transition-state theory on HSE06-D3(BJ)//r²SCAN+rVV10 with a CCSD(T) cluster correction run on H-terminated Si(111), reaction GeH3(g) + H* → GeH4(g) (abstraction by a radical) at a surface Si atom, surface cell area 1.15 nm² (remark: r2SCAN+rVV10 missed its lab check on barriers; a barrierless path may exist) finished: log10(rate/s⁻¹) per free site from the gas at 1 Torr, 400 °C = 4.0, log10(rate/s⁻¹) per free site from the gas at 1 Torr, 600 °C = 4.0, log10(rate/s⁻¹) per free site from the gas at 1 Torr, 800 °C = 4.1, log10(rate/s⁻¹) per free site from the gas at 1 Torr, 1000 °C = 4.2, log10[k(400 °C)/s⁻¹], starting from the adsorbed state = 12.0, log10[k(600 °C)/s⁻¹], starting from the adsorbed state = 12.2
transition-state theory on r²SCAN+rVV10 run on slab of Ge(110) whose top-layer atoms are each capped with one H, etch step (*Ge)(*GeH)2Ge• + C2F6(g) → (*Ge)(*GeH)2GeF + CF3(CF2)(g) (the dangling bond taking F from C2F6), 1.36 nm² supercell (remark: this method missed its lab check on barriers; semilocal DFT tends to lower or remove radicals' barriers) finished: log10(r/s⁻¹) for barrier crossing per vacant site from the gas at 1 Torr and 25 °C = -16.0, log10(r/s⁻¹) for barrier crossing per vacant site from the gas at 1 Torr and 250 °C = -8.1, log10(r/s⁻¹) for barrier crossing per vacant site from the gas at 1 Torr and 600 °C = -3.7, log base 10 of the per-second reaction rate constant of the adsorbed species at 25 °C = -7.6, log base 10 of the per-second reaction rate constant of the adsorbed species at 250 °C = 1.2
transition-state theory on RPBE//r²SCAN+rVV10 run on hydroxylated α-Al2O3(0001) (15.3 bridging OH nm⁻²), reaction O-H* + Ge2H6 → O-GeH3* + GeH4 (first ligand exchange; GeH3 = germyl), 1.37 nm² surface cell (remark: r2SCAN+rVV10 missed its lab check on barriers) finished: log10(r/s⁻¹) per free site from the gas at 1 Torr and 100 °C = -31.2, log10(r/s⁻¹) per free site from the gas at 1 Torr and 200 °C = -24.3, log10(r/s⁻¹) per free site from the gas at 1 Torr and 300 °C = -19.8, log10(r/s⁻¹) per free site from the gas at 1 Torr and 400 °C = -16.6
transition-state theory on RPBE//r²SCAN+rVV10 run on chlorine-passivated Si0.5Ge0.5(100)-2×1 surface with a single Cl bonded to every dimer atom, etch step (*Ge)(*Si)GeCl2 + H(g) → (*Ge)GeHCl2 + *Si• (H• breaking the Ge-Si back bond, from the Ge side; once the site has reacted with 1 Cl2), at a site with one Ge that starts bonded to Cl at 2.18, Cl at 2.27, Si at 2.44 and Ge at 2.52 Å, whose 2.44 Å bond breaks, 1.22 nm² cell (remark: r2SCAN+rVV10 missed its lab check on barriers; a lower path may exist; for an etchant aimed at that atom, though a free one may go elsewhere; includes the strain of a crowded layer; one random arrangement of the alloy; semilocal DFT tends to lower or remove radicals' barriers) finished: log10(r/s⁻¹) for barrier crossing per vacant site from the gas at 1 Torr and 25 °C = 0.2, log10(r/s⁻¹) for barrier crossing per vacant site from the gas at 1 Torr and 250 °C = 2.5, log10(r/s⁻¹) for barrier crossing per vacant site from the gas at 1 Torr and 600 °C = 3.7
transition-state theory on HSE06-D3(BJ)//r²SCAN+rVV10 run on unpassivated clean GaSb(110) surface, reaction As(CH3)3(g) → As(CH3)2* + CH3* (dissociative adsorption; As(CH3)2 goes to the Sb atom and CH3 to the Ga atom) at two bonded surface atoms (bare Ga and bare Sb), surface cell area 1.58 nm² (remark: r2SCAN+rVV10 missed its lab check on barriers; a lower path may exist; one fragment hasn't reached its own site) finished: log10(rate/s⁻¹) per free site from the gas at 1 Torr, 400 °C = -8.3, log10(rate/s⁻¹) per free site from the gas at 1 Torr, 550 °C = -6.5, log10(rate/s⁻¹) per free site from the gas at 1 Torr, 700 °C = -5.3, log10[k(400 °C)/s⁻¹], starting from the adsorbed state = -6.0, log10[k(550 °C)/s⁻¹], starting from the adsorbed state = -2.6, log10[k(700 °C)/s⁻¹], starting from the adsorbed state = -0.2
transition-state theory on HSE06-D3(BJ)//r²SCAN+rVV10 run on InAs (110) surface, no adsorbates, etch step SF4(g) → 2 F (each on 1 In) + SF2 (on 1 As) (SF4 breaking its S-F bond), surface unit cell of 1.57 nm² (remark: not checked against measurements; the saddle may be that of another motion) finished: log10(rate/s⁻¹) per free site, from the gas at 1 Torr and 250 °C = 4.4, log10(rate/s⁻¹) per free site, from the gas at 1 Torr and 600 °C = 3.2, log10 of the barrier-crossing rate constant in s⁻¹ from the initial state, 25 °C = 9.2, log10 of the barrier-crossing rate constant in s⁻¹ from the initial state, 250 °C = 10.5, log10 of the barrier-crossing rate constant in s⁻¹ from the initial state, 600 °C = 11.2
transition-state theory on HSE06-D3(BJ)//r²SCAN+rVV10 run on bare (100)-oriented MgO substrate, etch step CCl4(g) → CCl3 (on 2 Mg) + Cl (on 2 Mg), where the CCl3 is held only through its Cl, with no bond from its C to the surface (CCl4 breaking its C-Cl bond), 1.41 nm² supercell (remark: not checked against measurements; the saddle may be that of another motion) finished: log10(r/s⁻¹) for barrier crossing per vacant site from the gas at 1 Torr and 25 °C = -11.8, log10(r/s⁻¹) for barrier crossing per vacant site from the gas at 1 Torr and 250 °C = -5.0, log10(r/s⁻¹) for barrier crossing per vacant site from the gas at 1 Torr and 600 °C = -1.2, log base 10 of the per-second reaction rate constant of the adsorbed species at 25 °C = -11.6, log base 10 of the per-second reaction rate constant of the adsorbed species at 250 °C = -0.3, log base 10 of the per-second reaction rate constant of the adsorbed species at 600 °C = 5.8
transition-state theory on HSE06-D3(BJ)//r²SCAN+rVV10 with a ωB97M-V cluster correction run on α-cristobalite SiO2(101) slab with 4.9 single Si–OH groups per square nanometer of surface, reaction O-B(OiPr)2* + H2O → O-B(OH)(OiPr)* + iPrOH (co-reactant's ligand exchange; following O-H* + B(OiPr)3 → O-B(OiPr)2* + iPrOH; the grafted B is bonded to one O of the surface), 1.63 nm² surface cell (remark: r2SCAN+rVV10 missed its lab check on barriers; the products lie above the transition state) finished: log10(r/s⁻¹) per free site from the gas at 1 Torr and 100 °C = -2.5, log10(r/s⁻¹) per free site from the gas at 1 Torr and 200 °C = -1.9, log10(r/s⁻¹) per free site from the gas at 1 Torr and 300 °C = -1.5, log10(r/s⁻¹) per free site from the gas at 1 Torr and 400 °C = -1.3, base-10 log of the elementary-step rate constant, in s⁻¹, from the adsorbed initial state at 100 °C = 1.6, base-10 log of the elementary-step rate constant, in s⁻¹, from the adsorbed initial state at 200 °C = 3.7